We ran transition-state theory on optB88-vdW//r2SCAN+rVV10 on the reaction C5H13O2Si* + H2O → C5H14O2Si + OH* at a full inhibitor layer of trimethoxy(propyl)silane (bound by Si(nPr)(OMe)3 → SiC5H13O2* + CH3O*; 1.3 per nm²) on clean C54-TiSi₂(001) surface (1.57 nm² cell, gas at 10 Pa) (remark: r2SCAN+rVV10 missed its lab check on layers' densities and losses; the slab has a lower form) and found that its Arrhenius activation energy of the reaction from the adsorbed state (250 °C) is 0.50 eV, its log10 of the rate constant of the reaction from the adsorbed state in s⁻¹ (250 °C) is 7.5, its log10 of the reverse rate constant in s⁻¹ (250 °C) is 5.4, its Arrhenius activation energy of desorption of the gaseous product (250 °C) is 1.53 eV, its log10 of the rate constant of desorption of the gaseous product in s⁻¹ (250 °C) is 5.9 and its log10 of the reaction probability per collision (250 °C) is -1.1.